Calculated properties

## KScO2 (R-3m)
the relaxation of a second structure type (r2SCAN) results
ΔEg (DFT) on going to the chalcopyrite phase: 0.20 eV
(V_chalcopyrite − V_original)/V_original: 29.5 %